Simulation summary

| compound | space group | system | method | work function Φ [eV] |
|---|---|---|---|---|
| (110)-oriented YAg8 surface | I4/mmm | film thickness 6.2 Å | rev-vdW-DF2 | 4.55 |
| ZrTaC2 | P4/nmm | (100) surface, 9.6 Å film | r2SCAN+SOC | 3.48 |